DFT results

Q: What does HISS give for Si(P) (site 2 of 3) in In6N2P3Sb (Pm) (1 out of 6)?
A: The D(E) averaged from about 0.4 eV below to about 0.4 eV above E_F is 0.113 states/eV per atom.

Task: estimate the hybrid DFT (HSE06) result for Hf2ZrTi5N8 (hafnium zirconium titanium nitride) (R3m).
Answer: heat of formation -1.78 eV atom⁻¹